First-principles data

Experiment gives unstrained HfO2 (monoclinic, P21/c) a highest zone-centre phonon of 774 cm⁻¹ (highest Raman-active mode, Raman spectroscopy). Calculations on o-HfO2 in Pca21 (ε_biax = -2% in the (001) plane) with GGA-PBEsol (remark: without LO-TO splitting) yield a top zone-centre optical mode of 756 cm⁻¹.

Calculations on 2H-NiBaO3 in P63/mmc with DSH yield a calculated electronic band gap of 4.3 eV.

Calculations on Ti2HfC3 in Immm with PET-OMat-S (machine-learned potential) yield a bulk modulus B0 of 245 GPa.

Calculations on triclinic Hg6S2TeSe3 in P1 with PET-MAD-S 1.6 (machine-learned potential) yield a bulk modulus B0 of 47 GPa.

With r²SCAN, we obtain for tetragonal AgHf2 in I4/mmm (lattice parameters set to Ti2Ag values) an average DOS within approximately ±0.2 eV of the Fermi level of 0.558 states/eV per atom, a Fermi velocity averaged over the Fermi surface of 4.799 10⁵ m/s, a direction-averaged Drude plasma frequency of 5.000 eV, an ωp (basal plane) of 4.663 eV, a Drude plasma energy ħω_p along the c axis of 5.612 eV and a product of resistivity and electron mean free path, averaged over directions of 12.07 10⁻¹⁶ Ω m².

Calculations on HP-SnPdLa (uniaxial strain ∥ [11-20]: +4.5%, transverse dimensions constant) with r²SCAN (remark: without LO-TO splitting) yield a top zone-centre optical mode of 155 cm⁻¹.

Calculations on tetragonal Cs2SeI4 in I4/mmm with optB88-vdW (remark: without LO-TO splitting) yield a top zone-centre optical mode of 137 cm⁻¹.

Calculations on tetragonal ZnCuTi4 in P4/mmm with vdW-DF3-opt2 yield a calculated electronic band gap of 0.0 eV.

With LAK, we obtain for trigonal WVTi in P3m1 an average volume per atom of 16 Å3/atom.

Calculations on Ag2CdGeTe4 in I-4 with SevenNet-l3i5 (machine-learned potential) yield an elastic constant C44 of 14.79 GPa, a ν_VRH of 0.360, a polycrystalline P-wave velocity of 2.929 km/s, a polycrystalline transverse sound velocity of 1.372 km/s and a ΘD (elastic) of 142.6 K.

Calculations on trigonal ordered KSnP0.5Sb0.5 in P3m1 (lattice parameters set to Rb2Sn2PSb values) with MACE-MPA-0 (machine-learned potential) (remark: without LO-TO splitting) yield a top zone-centre optical mode of 235 cm⁻¹.

With HSE06, we obtain for rhombohedral NbCsO3 in R3m a calculated electronic band gap of 4.6 eV.

With r²SCAN, we obtain for tetragonal Al4Ni3Fe in P4/mmm a softest optical mode frequency at q = 0 (negative if unstable) of 127.8 cm⁻¹.

With evGW0@r2SCAN, we obtain for rhombohedral InCu2TlCl6 in R-3 (at 4 GPa) a calculated electronic band gap of 3.6 eV.

Calculations on MgGa2HfO6 in R3 with LDA yield a conduction-band effective mass of 0.37 m0.

With PET-OMat-S (machine-learned potential), we obtain for monoclinic ordered ZnSiP0.5As1.5 in C2 (ε_biax = +1% in the (001) plane) an average volume per atom of 22 Å3/atom.

Calculations on rhombohedral Mn3CrMo2 in R-3m with WC yield an average DOS within approximately ±0.2 eV of the Fermi level of 1.482 states/eV per atom.

With evGW@r2SCAN, we obtain for Rb3BAs2 in C2/c (at 3 GPa) a calculated electronic band gap of 3.1 eV.

With GGA-PBEsol, we obtain for delafossite CoPdO2 (ε_biax = -1.6% in the (10-10) plane) a softest optical mode frequency at q = 0 (negative if unstable) of 163.2 cm⁻¹.

Calculations on trigonal AlB2N3 in P3m1 (uniaxial strain ∥ [11-20]: +1%, transverse dimensions constant) with M06-2X yield a calculated electronic band gap of 7.3 eV.

With GGA-PBEsol, we obtain for InGaAlBP4 in I-4 (remark: doubtful) a static dielectric constant of 13.

With GGA-PBEsol, we obtain for trigonal Sn2GeSi9 in P3m1 (ε_[0001] = +2.4%, uniaxial) a softest optical mode frequency at q = 0 (negative if unstable) of 38.26 cm⁻¹.

Calculations on trigonal InBaO6I in P312 with B3LYP yield a calculated electronic band gap of 4.2 eV.

Calculations on Mg7Ga in P-6m2 with BEEF-vdW yield an average DOS within approximately ±0.2 eV of the Fermi level of 0.420 states/eV per atom.